According to r2SCAN, a Zn atom (bonded to 5 O; 3.91 Å from the defect) at an O vacancy holding two H (charge 0; as two H on metals; the missing O was bonded to 3 In and 1 Ga; nearest metals Ga at 1.7 Å, In at 2.1 Å, In at 2.3 Å, In at 2.6 Å and Zn at 3.4 Å) in amorphous InGaZnO4 (remark: not checked against measurements; a learned potential made the glass; with the core hole its sign may differ) has an initial-state Zn 1s binding-energy shift (relative to its element's mean in the defect-free film) of -0.04 eV and an initial-state Zn 1s binding-energy shift (relative to the same atom without the defect) of -0.11 eV.